| crystal | symmetry | system | method | remark | highest optical phonon frequency at Γ [1/cm] |
|---|---|---|---|---|---|
| RuAl2 | I4/mmm | +0.75% uniaxial strain along [001] | AM05+SOC | without LO-TO splitting | 449 |
| B2NP | No. 160 | (0001)-plane biaxial strain: +1.5% | r2SCAN | without LO-TO splitting | 1096 |
| LaFeF6 | Fm-3m | -0.8% biaxial strain in the (110) plane | CAM-B3LYP | without LO-TO splitting | 626 |
| BaMg4La | No. 216 | - | HSE06 | without LO-TO splitting | 254 |
| Sc3ZnAl2 | No. 123 | (110)-plane biaxial strain: -1.5% | HSE06 | without LO-TO splitting | 300 |
| Ba2Mn2FeCoP4 | C222 | at 6 GPa | PBEsol | without LO-TO splitting | 458 |
| HfPt2 | I4/mmm | - | PET-OMat-S (machine-learned potential) | without LO-TO splitting | 147 |
| Ta2Si | I4/mcm | -2.4% biaxial strain in the (110) plane | HSE06 | without LO-TO splitting | 486 |
| BeZnS2 | No. 31 | - | HSE06 | without LO-TO splitting | 590 |
| VWSi2C4 | No. 156 | fixed HfWSi2C4 cell | r2SCAN | without LO-TO splitting | 714 |
| VHfTaO6 | No. 102 | - | PET-OMat-S (machine-learned potential) | without LO-TO splitting | 803 |
| V2CuSi | No. 123 | - | PBEsol | without LO-TO splitting | 354 |
| Al4P3As | No. 121 | - | PET-OMat-S (machine-learned potential) | without LO-TO splitting | 421 |
| HfZrSnSe6 | No. 149 | (0001)-plane biaxial strain: -1% | PET-OMat-S+D3(BJ) (machine-learned potential) | without LO-TO splitting | 241 |
| HfAu4Zn3 | No. 123 | - | PBEsol | without LO-TO splitting | 166 |
| Cs3RbTe2 | No. 115 | - | r2SCAN | without LO-TO splitting | 80 |
| MgZnSe2 | No. 160 | - | PET-OMat-S (machine-learned potential) | without LO-TO splitting | 282 |
| RbAg2RhF6 | R-3 | -0.8% biaxial strain in the (11-20) plane | r2SCAN | without LO-TO splitting | 519 |
| SrCa4CdTe6 | No. 12 | - | HSE06 | without LO-TO splitting | 204 |
| AuAg4 | No. 87 | - | EAM (force field) | without LO-TO splitting | 162 |
| Ta3WN4 | No. 187 | - | PBEsol | without LO-TO splitting | 614 |
| NiZn2Al6 | No. 189 | - | MACE-MPA-0 (machine-learned potential) | without LO-TO splitting | 291 |
| Ba2ZrPdO6 | No. 225 | - | PET-OMat-S+D3(BJ) (machine-learned potential) | without LO-TO splitting | 718 |
| Ti4Ga2CN | No. 164 | - | PET-MAD-S 1.6 (machine-learned potential) | without LO-TO splitting | 631 |